Computed values

MgHfAl2 in P4/mmm, No. 123, copper on the magnesium site (CuMg), 1/8 substitution
functional: DFT-r2SCAN
length of lattice vector a: 4.174 angstrom
c lattice constant: 4.053 angstrom
average nearest-neighbor distance at the 12-coordinate dopant site: 2.865 angstrom
per-atom volume change ΔV/V0: -1.549 %

Mg2Cd3AgCu2 in C222, No. 21
functional: SevenNet-l3i5 (machine-learned potential)
modulus of rigidity (Hill average): 11.69 GPa
E_Hill: 33.25 GPa
Γ-point frequency of the computational cell's topmost phonon branch: 249.2 1/cm
isotropic Poisson ratio (VRH): 0.423
vL (polycrystal): 3.484 km/s
polycrystalline transverse sound velocity: 1.274 km/s

V2GeO6(100) slab in C2/m, No. 12, slab thickness = 13.8 Å
functional: DFT-PBEsol
density of states within about 0.2 eV of the Fermi energy: 0.327 states/eV per atom
spin polarization P close to the Fermi level: 97.84 %
largest local magnetic moment (spin contribution): 0.940 μB

SrNi2Si(100) slab in Pmmn, No. 59, slab thickness = 6.0 Å
functional: PBEsol+DMFT
largest local d moment surviving at long times in the paramagnet: 0.053 μB
maximum equal-time d-shell moment: 0.941 μB
quasiparticle mass enhancement factor m*/mb: 1.186

CaMg5Se6 in C2/m, neutral Se vacancy (site 1 of 2), 36-atom cell, from the pure elements
functional: DFT-HSE06
remark: doubtful: it includes the strain energy of another functional's geometry
E_form: 4.39 eV

MgPdCuO4 in Imma, Au substituting for Cu, 1 in 4
functional: DFT-HSE06
remark: doubtful: the moment doesn't fit the electron count, so bands are partly filled on this k-mesh
computed largest energy gap near the Fermi level: 1.699 eV
computed E_LUMO − E_HOMO: 0.000 eV
total spin moment ms of the cell: 1 μB
largest local magnetic moment (spin contribution): 0.746 μB

Ta3NbMo2(110) slab in P4/mmm, No. 123, slab thickness = 9.1 Å
functional: SG4
density of states within about 0.2 eV of the Fermi energy: 0.986 states/eV per atom

GaAl4P4As in Cm, No. 8
functional: WC
remark: doubtful
electron effective mass m*: 0.32 m_0

beryllium monoxide in Pm-3n, No. 223
functional: DFT-HSE06
computed largest energy gap near the Fermi level: 7.100 eV
computed E_LUMO − E_HOMO: 7.100 eV
expt.: BeO (P63mc): band gap = 10.6 eV

Ba8Sr6Ir in R-3, K substituting for Ba (12-fold site), 1 in 16
functional: PET-OMat-S (machine-learned potential)
substitutional energy: 0.18 eV

MgGa2GeO6 in C2/c, (110) surface, 12.9 Å film
functional: DFT-HSE06
ionisation energy: 8.48 eV

HfTi2C3 in I4/mmm, (110) surface, 13.3 Å film
functional: BEEF-vdW
density of states within about 0.2 eV of the Fermi energy: 0.153 states/eV per atom